First-principles data

compound  space group  theory  remark  result
Zn2Cd2Se2TeS  P1  PET-OMat-S+D3(BJ) (machine-learned potential)  without LO-TO splitting  highest-frequency Γ mode without LO–TO splitting 291 cm⁻¹
Ni3Sc2Ca  P4/mmm, No. 123  SevenNet-l3i5 (machine-learned potential)  -  minimum optical phonon frequency ω_min at the Γ point (imaginary modes negative) 69.97 cm⁻¹
chalcopyrite InLiSe2  -  MACE-MPA-0 (machine-learned potential)  -  average volume per atom 26.9 Å^3/atom
BaIn2  P63/mmc  HSEsol+SOC  doubtful  electronic density of states near the Fermi level (within about 0.4 eV) 0.096 states/eV per atom